Computed values

Fe3Ni2 in P4/mmm, Pt substituting for Ni (site 2 of 2), 25% Pt by GGA-PBE => density of states within about 0.4 eV of the Fermi level 0.854 states/eV per atom, spin polarisation near the Fermi level -51.78 %, net spin moment of the cell 18.24 μB, largest spin moment on one atom 2.718 μB
Zr6CN5 in #10, neutral N vacancy (VN) (site 3 of 3), 24-atom cell by DFT-LDA => density of states within about 0.4 eV of the Fermi level 0.302 states/eV per atom